First-principles data

| compound | space group | method | energy of formation [eV per atom] |
|---|---|---|---|
| double perovskite Ba2MnWO6 | Fm-3m | r2SCAN+U | -2.79 |